First-principles data

Compound; Symmetry; Theory; Remark; net spin moment [μB per atom]
Ta3Nb8SbO28F4; Cmmm; hybrid DFT (HSE06); -; 0.00
CaNi2Sn; P63/mmc; DFT (r2SCAN); -; 0.00
Ba2TeBr2; P-3m1; DFT (r2SCAN); -; 0.00
neptunium diarsenide (NpAs2); P4/nmm; r2SCAN+rVV10; -; 0.00
MgMn8Si10O30; P1; r2SCAN+U; the magnetic order is undecided; 0.20
La3BeScS7; P63; hybrid DFT (HSE06); -; 0.00
PrTcAl; Imma; DFT (r2SCAN); 4f moments left out; 0.00
MoAl3; Immm; DFT (r2SCAN); -; 0.00
Li4MgSi; P-3m1; DFT (r2SCAN); -; 0.00
Ti2PSe2; R-3m; r2SCAN+rVV10; -; 0.00
AgBiSCl2; Cmcm; optB86b-vdW; -; 0.00
Y8C3O2; C2/m; DFT (LDA); -; 0.00